Compound & Case & Theory & Remark & Bader charge of W (ground state) [e] & Bader charge of W (with the core hole, counting its charge) [e] & Range of the initial-state W 4f7/2 shifts over the like atoms (highest less lowest) [eV] \\
\hline
bare W(110) & surface W atom (bonded to 10 W, and to C of the adsorbate; 0.1 Å above the adsorbate-free surface's top heavy atom; one of 2 alike) beside intact adsorbed hexafluorobutadiene, coverage 0.88 per nm² & r2SCAN on r2SCAN+rVV10 geometries & at best metastable, as a reacted form is lower & 0.30 & -0.31 & 0.06 \\